First-principles data

When a substitutional nickel atom (Ni<sub>C</sub>) in diamond (C) (charge state -1, 3 unpaired electrons, free-carrier scattering neglected) is calculated with r2SCAN + T-matrix and Boltzmann transport (remark: this method missed its lab check on dopants that give free carriers; leaves out scattering by the defect's spin or reorientation), the threshold defect concentration (10% decrease in lattice thermal conductivity κ<sub>lat</sub>, 300 K) is 1.5e+18 cm^-3 and the threshold defect concentration (50% decrease in lattice thermal conductivity κ<sub>lat</sub>, 300 K) is 2.4e+19 cm^-3.
We ran PBEsol (partly with r2SCAN force constants) + T-matrix and Boltzmann transport on magnesium substituting for carbon (Mg<sub>C</sub>) in zinc-blende SiC (net charge +4, off-centre Mg in the optimised geometry, akin to an interstitial with an adjacent vacancy, scattering by mobile carriers omitted) (remark: the same calculation in r2SCAN missed its lab check on dopants that give free carriers; the defect's scattering is probably a little low; may not be converged in the phonon mesh; from a small supercell, whose images affect the defect strongly) and found that its threshold defect concentration (10% decrease in lattice thermal conductivity κ<sub>lat</sub>, 300 K) is 1.6e+18 cm^-3 and its threshold defect concentration (50% decrease in lattice thermal conductivity κ<sub>lat</sub>, 300 K) is 3.5e+19 cm^-3.
When Al on In's site in ZnInGaO4 (space group R3m) (ordered model, neutral, averaged over directions) is calculated with PBEsol (partly with r2SCAN force constants) + T-matrix and Boltzmann transport (remark: the same calculation in r2SCAN missed its lab check; the real, disordered material conducts heat much less well), the threshold defect concentration (10% decrease in lattice thermal conductivity κ<sub>lat</sub>, 300 K) is 1.4e+20 cm^-3.
We ran HSE06 (partly with r2SCAN force constants) + T-matrix and Boltzmann transport on a substitutional zirconium atom (Zr<sub>Ge</sub>) in Ge (neutral charge state, relaxed off-site Zr configuration) (remark: the same calculation in r2SCAN missed its lab check; from a small supercell, whose images affect the defect strongly) and found that its threshold defect concentration (10% decrease in lattice thermal conductivity κ<sub>lat</sub>, 300 K) is 4.7e+18 cm^-3 and its threshold defect concentration (50% decrease in lattice thermal conductivity κ<sub>lat</sub>, 300 K) is 8.1e+19 cm^-3.